Calculated properties

## amorphous indium gallium zinc oxide with an atomic ratio of In:Ga:Zn = 1:1:4, nearest metal to an H on metal at an O vacancy holding two H (charge 0)
r²SCAN results
remark: such values missed their lab check; a learned potential made the glass; some sites include a lasting rearrangement of the glass
magnitude of the ⁶⁷Zn quadrupole coupling constant C_Q, averaged over 5 sites where the metal is Zn: 14.0 MHz
minimum magnitude of the ⁶⁷Zn quadrupolar coupling constant C_Q over 5 sites where that atom is Zn: 9.5 MHz
largest absolute ⁶⁷Zn NQCC (C_Q) of 5 sites with Zn in that position: 20.2 MHz
1σ dispersion in the magnitude of C_Q (e²qQ/h) for ⁶⁷Zn over 5 zinc sites: 4.6 MHz

## a-InGaZnO₄ cooled at a rate of 3 × 10¹² K/s, nearest metal to an H on metal at an O vacancy holding two H (charge 0)
LAK on r²SCAN geometries results
remark: such values missed their lab check; a learned potential made the glass
magnitude of the ⁶⁷Zn quadrupole coupling constant C_Q, averaged over 4 sites where the metal is Zn: 24.0 MHz
minimum magnitude of the ⁶⁷Zn quadrupolar coupling constant C_Q over 4 sites where that atom is Zn: 14.1 MHz
largest absolute ⁶⁷Zn NQCC (C_Q) of 4 sites with Zn in that position: 40.8 MHz
1σ dispersion in the magnitude of C_Q (e²qQ/h) for ⁶⁷Zn over 4 zinc sites: 11.6 MHz

## amorphous indium gallium zinc oxide with an atomic ratio of In:Ga:Zn = 5:1:3, nearest metal to an H on metal at interstitial H (charge -1)
HSE06 on r²SCAN geometries results
remark: such values missed their lab check; a learned potential made the glass; some sites include a lasting rearrangement of the glass; most sites probably have a lower form
magnitude of the ⁶⁷Zn quadrupole coupling constant C_Q, averaged over 7 sites where the metal is Zn: 19.4 MHz
minimum magnitude of the ⁶⁷Zn quadrupolar coupling constant C_Q over 7 sites where that atom is Zn: 8.6 MHz
largest absolute ⁶⁷Zn NQCC (C_Q) of 7 sites with Zn in that position: 33.4 MHz
1σ dispersion in the magnitude of C_Q (e²qQ/h) for ⁶⁷Zn over 7 zinc sites: 8.6 MHz
size of the quadrupole coupling C_Q of ⁶⁷Zn (mean over the 3 sites where it's bonded to 3 O and 1 H): 15.5 MHz
size of the quadrupole coupling C_Q of ⁶⁷Zn (mean over the 4 sites where it's bonded to 4 O and 1 H): 22.3 MHz

## amorphous In-Zn-O with In:Zn = 2:1, metal atom (of those within 4 Å) whose 1s level changes most at interstitial H (charge +1)
LAK on r²SCAN geometries results
remark: such values missed their lab check; a learned potential made the glass; some sites include a lasting rearrangement of the glass
magnitude of the ⁶⁷Zn quadrupole coupling constant C_Q, averaged over 4 sites where the metal is Zn: 16.4 MHz
minimum magnitude of the ⁶⁷Zn quadrupolar coupling constant C_Q over 4 sites where that atom is Zn: 12.0 MHz
largest absolute ⁶⁷Zn NQCC (C_Q) of 4 sites with Zn in that position: 20.6 MHz
1σ dispersion in the magnitude of C_Q (e²qQ/h) for ⁶⁷Zn over 4 zinc sites: 3.5 MHz

## amorphous In-Zn-O with In:Zn = 1:3, nearest metal to an H on metal at interstitial H (charge -1)
LAK on r²SCAN geometries results
remark: such values missed their lab check; a learned potential made the glass; some sites include a lasting rearrangement of the glass; most sites probably have a lower form
magnitude of the ⁶⁷Zn quadrupole coupling constant C_Q, averaged over 15 sites where the metal is Zn: 16.0 MHz
minimum magnitude of the ⁶⁷Zn quadrupolar coupling constant C_Q over 15 sites where that atom is Zn: 7.7 MHz
largest absolute ⁶⁷Zn NQCC (C_Q) of 15 sites with Zn in that position: 23.2 MHz
1σ dispersion in the magnitude of C_Q (e²qQ/h) for ⁶⁷Zn over 15 zinc sites: 3.9 MHz
size of the quadrupole coupling C_Q of ⁶⁷Zn (mean over the 10 sites where it's bonded to 3 O and 1 H): 15.4 MHz
size of the quadrupole coupling C_Q of ⁶⁷Zn (mean over the 4 sites where it's bonded to 4 O and 1 H): 17.8 MHz

## amorphous indium gallium zinc oxide with an atomic ratio of In:Ga:Zn = 4:2:3, nearest metal to an H on metal at interstitial H (charge -1)
r²SCAN results
remark: such values missed their lab check; a learned potential made the glass; some sites include a lasting rearrangement of the glass; most sites probably have a lower form
magnitude of the ⁶⁷Zn quadrupole coupling constant C_Q, averaged over 7 sites where the metal is Zn: 21.1 MHz
minimum magnitude of the ⁶⁷Zn quadrupolar coupling constant C_Q over 7 sites where that atom is Zn: 9.2 MHz
largest absolute ⁶⁷Zn NQCC (C_Q) of 7 sites with Zn in that position: 33.2 MHz
1σ dispersion in the magnitude of C_Q (e²qQ/h) for ⁶⁷Zn over 7 zinc sites: 7.3 MHz
size of the quadrupole coupling C_Q of ⁶⁷Zn (mean over the 4 sites where it's bonded to 3 O and 1 H): 24.6 MHz
size of the quadrupole coupling C_Q of ⁶⁷Zn (mean over the 3 sites where it's bonded to 4 O and 1 H): 16.5 MHz

## amorphous In-Zn-O with In:Zn = 1:1, nearest metal to an H on metal at an O vacancy holding one H (charge +1)
LAK on r²SCAN geometries results
remark: such values missed their lab check; a learned potential made the glass; some sites include a lasting rearrangement of the glass
magnitude of the ⁶⁷Zn quadrupole coupling constant C_Q, averaged over 6 sites where the metal is Zn: 21.6 MHz
minimum magnitude of the ⁶⁷Zn quadrupolar coupling constant C_Q over 6 sites where that atom is Zn: 10.6 MHz
largest absolute ⁶⁷Zn NQCC (C_Q) of 6 sites with Zn in that position: 31.9 MHz
1σ dispersion in the magnitude of C_Q (e²qQ/h) for ⁶⁷Zn over 6 zinc sites: 7.6 MHz

## amorphous Ga-Zn-O with Ga:Zn = 1:2, metal with a share of the trapped electrons at interstitial H (charge -1; with two electrons trapped on metals)
LAK on r²SCAN geometries results
remark: such values missed their lab check; a learned potential made the glass; some sites may ionize in a larger cell; some sites include a lasting rearrangement of the glass; most sites are probably less stable than at charge +1
magnitude of the ⁶⁷Zn quadrupole coupling constant C_Q, averaged over 9 sites where the metal is Zn: 25.1 MHz
minimum magnitude of the ⁶⁷Zn quadrupolar coupling constant C_Q over 9 sites where that atom is Zn: 17.7 MHz
largest absolute ⁶⁷Zn NQCC (C_Q) of 9 sites with Zn in that position: 41.3 MHz
1σ dispersion in the magnitude of C_Q (e²qQ/h) for ⁶⁷Zn over 9 zinc sites: 6.9 MHz
gallium-71 quadrupolar coupling magnitude C_Q averaged across 5 sites where the atom is gallium: 21.5 MHz
⁷¹Ga QCC magnitude (C_Q), min. of 5 sites where the metal is Ga: 17.6 MHz

## amorphous Ga-Zn-O with Ga:Zn = 1:1, nearest metal to an H on metal at interstitial H (charge -1)
r²SCAN results
remark: such values missed their lab check; a learned potential made the glass; some sites include a lasting rearrangement of the glass; most sites probably have a lower form
magnitude of the ⁶⁷Zn quadrupole coupling constant C_Q, averaged over 6 sites where the metal is Zn: 25.8 MHz
minimum magnitude of the ⁶⁷Zn quadrupolar coupling constant C_Q over 6 sites where that atom is Zn: 18.9 MHz
largest absolute ⁶⁷Zn NQCC (C_Q) of 6 sites with Zn in that position: 33.4 MHz
1σ dispersion in the magnitude of C_Q (e²qQ/h) for ⁶⁷Zn over 6 zinc sites: 5.0 MHz